[harmonic transition-state theory on rev-vdW-DF2] reaction Ir(EtCp)(chd)* → Ir(cyclo[C(CHCH3)CHCHCHCH])(chd)* + H* on Ir(111) precovered with 3.7 NH per nm², 1.61 nm² cell, chd: 1,3-cyclohexadiene (remark: this method missed its lab check on clean surfaces' barriers; the layer has a lower arrangement that the search missed; the search may have missed a lower arrangement of the layer; may be too fast, as any rise to the separated fragments isn't counted): log10(k_1/s⁻¹), forward step, T = 200 °C = 1.8, log10(k_1/s⁻¹), forward step, T = 300 °C = 3.7, log10(k_1/s⁻¹), forward step, T = 400 °C = 5.1
[harmonic transition-state theory on rev-vdW-DF2] reaction SiH3N(CH3)2* → N(CH3)2* + SiH3* on Si-terminated NiSi2(111) precovered with 3.5 N(CH3)2 per nm², cell cross-section 1.15 nm^2 (remark: this method missed its lab check on clean surfaces' barriers; the layer rearranges into a higher form than its reference, and a lower one may exist; may be too fast, as any rise to the separated fragments isn't counted): log10(k_1/s⁻¹), forward step, T = 200 °C = -6.0, log10(k_1/s⁻¹), forward step, T = 300 °C = -3.3, log10(k_1/s⁻¹), forward step, T = 400 °C = -1.4, log10 of the reactive sticking probability at 300 °C, assuming no blocking by the layer = -15.6
[harmonic transition-state theory on r²SCAN+rVV10//rev-vdW-DF2] reaction cyclo[C(CHC)CCCHCH]* → cyclo[CCCCHCH]* + CHC* on Ru(10-15) precovered with 8.9 O per nm², cell cross-section 1.35 nm^2 (remark: the same calculation in rev-vdW-DF2 missed its lab check on clean surfaces' barriers; the layer rearranges into a higher form than its reference, and a lower one may exist; the search may have missed a lower arrangement of the layer): log10(k_1/s⁻¹), forward step, T = 200 °C = -2.7, log10(k_1/s⁻¹), forward step, T = 300 °C = 0.1, log10(k_1/s⁻¹), forward step, T = 400 °C = 2.1, lg(k_rev/s⁻¹) at 300 °C, site-normalised, unit coverages = 7.3
[harmonic transition-state theory on r²SCAN+rVV10//rev-vdW-DF2] SiH3CH3* dissociation into SiH2CH3* and H* on Si-terminated Mo3Si(110) with 11.1 preadsorbed C atoms per nm², cell cross-section 1.35 nm^2 (remark: the same calculation in rev-vdW-DF2 missed its lab check on clean surfaces' barriers; the surface itself rearranges; the layer rearranges into a lower form than its reference; an adsorbed state may be short-lived; it may split as it lands; the layer has a lower arrangement that the search missed; counts from the reactant's rearranged layer; may include a further rebuilding of the surface): log10(k_1/s⁻¹), forward step, T = 200 °C = 7.6, log10(k_1/s⁻¹), forward step, T = 300 °C = 8.3, log10(k_1/s⁻¹), forward step, T = 400 °C = 8.8